DFT results

ordered CdTe0.75Se0.25 (P-43m, No. 215) by PBE → Γ-point frequency of the computational cell's topmost phonon branch 152.9 cm⁻¹, ΔE_mix vs. F-43m CdTe and F-43m CdSe 9.633 meV per atom
Y9ScIn2N12 (C2/m, No. 12) by PET-OMAD-S (machine-learned potential) → enthalpy of formation -1.55 eV atom⁻¹
GeSi5 (P3m1), (11-20) surface, 7.8 Å film, hydrogen-capped by HSE06@PBE → computed E_gap 1.85 eV
EuMnCoAs2(1 0 0) surface (I-4m2, No. 119), 7.9-Å-thick slab by PBEsol (remark: doubtful) → near-Fermi-level density of states (DOS, window half-width ≈ 0.2 eV) 1.246 states/eV per atom, DOS spin polarization near EF 23.04 %
Cu3AgBr4 (P-43m, No. 215) by PBE → hole effective mass mh* harmonically averaged over directions 0.461 m0, G_VRH 9.30 GPa, Young's modulus (Voigt–Reuss–Hill average) 25.84 GPa, Γ-point frequency of the computational cell's topmost phonon branch 147.6 cm⁻¹, ΔE_mix vs. F-43m AgBr and F-43m CuBr 8.514 meV per atom, Poisson's ratio (Voigt–Reuss–Hill average) 0.390
CaCoNiAs2 (I-4m2), (100) surface, 6.0 Å film by WC (remark: doubtful) → net spin moment 0.00 μB per atom
Cu2CdTiS4 (I-42m), (100) surface, 5.4 Å film by PBEsol → electron affinity 4.69 eV
SrI2 (Fm-3m) by PBE → computed largest energy gap near the Fermi level 3.168 eV, computed E_gap (HOMO-LUMO) 3.168 eV